| Formula | Case | Theory | Remark | Result |
|---|---|---|---|---|
| the reaction C2H2* → CHC* + H* on Ir(100) | - | RPBE//rev-vdW-DF2 | - | activation barrier from the adsorbed reactant 0.98 eV; energy of the transition state relative to the gas-phase reactant -1.98 eV |
| H₂O₂* → OOH* + H* on Rh(111) precovered with 3.0 CH₂CHCH₂/nm² | surface cell area 1.01 nm² | RPBE//rev-vdW-DF2 | a reactant or product has no intact minimum; the reactant is unbound in this method, so this means little | activation barrier from the adsorbed reactant 0.61 eV |